Simulation summary

With SevenNet-0 (machine-learned potential), we obtain for CuPt-ordered InAlP2 (R3m) (at 1 GPa) a volume of 23.2 Å^3/atom. With rVV10, we obtain for 1T-vanadium(IV) selenide a volume of 20.8 Å^3/atom. With PBEsol, we obtain for Co2MoNb (Cmmm) a B0 of 252 GPa. Calculations on Cl2ILi (P63/mmc) with r2SCAN yield a formation enthalpy of -1.13 eV per atom.